Calculated properties

Formula; Space group; System; measured; Method; Remark; Result
marcasite FeS2; -; -; formation enthalpy = -169.5 kJ/mol, or -0.5856 eV/atom (marcasite, 298.15 K); rVV10; doubtful: it includes the strain energy of another functional's geometry; heat of formation -0.59 eV/atom
Sr2Zn4AlSn3; P-4m2; Na on the Sr site, sublattice concentration 1/8; -; GGA-PBEsol; -; ΔE_sub 1.57 eV
Y3Te2Se; I4/mmm; (110) surface, 8.9 Å film; -; GGA-PBEsol; -; computed electronic band gap 0.00 eV
YCoGe2(0 0 1) surface; Cmcm; 6.1 Å thick layer; -; SOGGA; doubtful: it includes the strain energy of another functional's geometry; γ_surf 1.46 J/m2
Re2SSe2Te; P-1; -; -; HISS; -; computed electronic band gap 1.57 eV
Ti4CrAlN2; P-6m2; neutral Al vacancy, 32-atom cell; -; LDA; doubtful: the run may have ended in a false, metastable or unconverged electronic or spin state; "DOS within ~0.4 eV of EF 1.094 states/eV per atom; total spin magnetic moment of the cell 0.000 μ_B; maximum site-projected spin moment 0.000 μ_B"
La6CuSe5(0 1 0) surface; C2/m; 12.7 Å thick layer; -; HSE06; doubtful: it includes the strain energy of another functional's geometry; γ_surf 0.85 J/m2
NbSe2; P-6m2; Ge on the Se site (site 4 of 4), sublattice concentration 1/24; -; rVV10; -; "lattice parameter along the a axis 3.492 Å; lattice parameter c 25.44 Å; average nearest-neighbor distance at the 3-coordinate dopant site 3.029 Å; change in average atomic volume -1.046 %"
LaAgZn2; Pnma; -; -; r²SCAN; -; cell volume per atom 20.8 Å³ per atom
Pt5Al; P-62m; neutral Pt vacancy (next to 2 Al and 10 Pt), 36-atom cell, Al-rich; -; r²SCAN+SOC; doubtful: it includes the strain energy of another functional's geometry; defect formation enthalpy ΔHf 0.68 eV
Hf2ZnIn; -; (110) thin film, approximately 8 Å thick; -; HISS+SOC; -; E_vac − EF 4.02 eV
Ca2LaIr; Pnma; -; -; r²SCAN; -; cell volume per atom 30.8 Å³ per atom
Zn3Al2Se6; R3; In substituting for Zn, 8.33% In; -; HSE06; doubtful; total spin magnetic moment of the cell 1 μ_B
SrWGaO5; C2/c; vanadium on the W site, sublattice concentration 1/4; -; HISS; -; "total spin magnetic moment of the cell 1 μ_B; maximum site-projected spin moment 1.632 μ_B"
Ga5Al3P2As6; Pm; neutral As-on-P antisite (next to 1 Al and 3 Ga), 32-atom cell, from the pure elements; -; HSE06; doubtful: it includes the strain energy of another functional's geometry; defect formation enthalpy ΔHf 0.13 eV
BaBi2F12; P-1; O on the F site (site 4 of 6), sublattice concentration 1/24; -; r²SCAN+D3(BJ)-ATM; -; "total spin magnetic moment of the cell 1 μ_B; maximum site-projected spin moment 0.934 μ_B"